First-principles data

[PET-OMAD-S+D3(BJ) (machine-learned potential)] tetragonal AlIn2P2As in I-4m2, tetragonal (remark: without LO-TO splitting): highest zone-center phonon frequency = 412 cm⁻¹
[rVV10] rhombohedral Ga2Se2Te in R-3m, rhombohedral, +1% biaxial strain in the (0001) plane, other dimensions held (remark: without LO-TO splitting): highest zone-center phonon frequency = 209 cm⁻¹
[AM05] orthorhombic AgCo2Zr2 in Immm, orthorhombic: net magnetic moment = 0.1 μB per atom
[TASK] YSeI in Pmmn, -3% biaxial strain in the (001) plane: calculated smallest direct gap = 3.322 eV
[HSE06] triclinic Ag2AcBSe3S in P1, triclinic (remark: without LO-TO splitting): highest zone-center phonon frequency = 659 cm⁻¹
[LDA] alpha-Ti in P63/mmc, +1.8% shear strain between [0001] and [11-20]: density of states within about 0.2 eV of the Fermi level = 1.244 states/eV per atom, mean Fermi velocity = 2.491 10⁵ m/s, energy relative to the unstrained cell = 0.648 meV/atom, shear stress = 0.642 GPa
[PBEsol] CuPt7Ge2 in Cm: volume = 16 Å³ per atom
[r2SCAN] orthorhombic NaKCs2OI2 in Immm, orthorhombic, -2.4% biaxial strain in the (001) plane: longest distance from O to its first shell of neighbours = 2.364 Å, strain normal to the (001) plane = 0.910 %
[PBEsol] rhombohedral Ga2Zn2O5 in R3m, rhombohedral, -3% biaxial strain in the (10-10) plane: energy relative to the unstrained cell = 13.67 meV/atom, mean in-plane stress, positive in tension = -6.646 GPa
[PBEsol] orthorhombic Mo2NbZrN4 in Pmm2, orthorhombic: density of states within about 0.2 eV of the Fermi level = 0.285 states/eV per atom, shear modulus (Hill average) = 188.5 GPa, Young's modulus (Hill average) = 476.6 GPa, Poisson's ratio (Hill average) = 0.264, longitudinal speed of sound in a polycrystal = 8.251 km/s, transverse speed of sound in a polycrystal = 4.669 km/s
[r2SCAN-L] TiNb2Mn3 in P4/mmm (remark: doubtful: it includes the strain energy of another functional's geometry): formation energy = -0.2 eV per atom
[r2SCAN+D3(BJ)-ATM] monoclinic RbSiH2 in C2, monoclinic, +2% biaxial strain in the (100) plane: calculated smallest direct gap = 2.624 eV
[r2SCAN+SOC] hexagonal BiHf2N in P63/mmc, hexagonal: density of states within about 0.2 eV of the Fermi level = 0.397 states/eV per atom
[vdW-DF-cx] LaHfIr2 in P4/mmm: volume = 19 Å³ per atom
[r2SCAN] cubic PtIrNb6 in Pm-3, cubic: density = 11.43 g/cm³, mean distance to the nearest neighbour = 2.643 Å, lattice constant a = 5.159 Å, mean distance from Pt to its 12 nearest neighbours = 2.888 Å, mean distance from Ir to its 12 nearest neighbours = 2.880 Å
[SOGGA] trigonal Ga2Ni2ScLa in P-3m1, trigonal: calculated band gap = 0.0 eV
[MS2] rhombohedral AlGa4P2As3 in R3m, rhombohedral, -1.5% biaxial strain in the (0001) plane: calculated band gap = 1.4 eV
[HSE06] Cu2CdGeTe4 in I-42m: calculated band gap = 0.7 eV
[WC] tetragonal Pt2Rb3KH4 in P-4m2, tetragonal, -2.4% uniaxial strain along [100]: volume = 25 Å³ per atom
[r2SCAN+D3(BJ)-ATM] tetragonal K4OBrI in I4mm, tetragonal: calculated band gap = 1.6 eV
[LDA] L10 PtV: density of states within about 0.2 eV of the Fermi level = 0.670 states/eV per atom, mean Fermi velocity = 4.768 10⁵ m/s
[r2SCAN] rhombohedral Hf2CSn in R3m, rhombohedral: formation energy = -0.8 eV per atom
[r2SCAN] cubic Cu3Li in Pm-3m, cubic, +3.6% shear strain between [110] and [001] (remark: doubtful): density of states within about 0.2 eV of the Fermi level = 0.326 states/eV per atom, mean Fermi velocity = 7.643 10⁵ m/s
[HSE06] trigonal Zn2InNi2Ca in P-3m1, trigonal: elastic constant C33 = 67.06 GPa, elastic constant C44 = 31.93 GPa, Poisson's ratio (Hill average) = 0.301, longitudinal speed of sound in a polycrystal = 4.085 km/s, transverse speed of sound in a polycrystal = 2.179 km/s, elastic Debye temperature = 277.5 K
[PBEsol] rhombohedral Al7P2AsSb4 in R3m, rhombohedral: volume = 26 Å³ per atom
[LDA] orthorhombic Al3NbTi2 in Cmmm, orthorhombic: volume = 16 Å³ per atom
[AM05] rhombohedral CaBaPI in R3m, rhombohedral: formation energy = -1.6 eV per atom
[RS-DDH] monoclinic Tl2HSBr in P21/m, monoclinic: calculated band gap = 2.7 eV
[rVV10] trigonal Pt3SnZrSe10 in P3m1, trigonal, at 1.5 GPa: lowest optical phonon at the zone centre (negative if imaginary) = 19.76 cm⁻¹
[PET-OMat-S (machine-learned potential)] orthorhombic Cu3Ag in Cmmm, orthorhombic: formation energy = 0.1 eV per atom
[PBEsol] tetragonal mercury gallium selenide in P-42m, tetragonal: volume = 25 Å³ per atom
[PET-OMat-S (machine-learned potential)] monoclinic PtLa4 in P2/m, monoclinic: bulk modulus = 28 GPa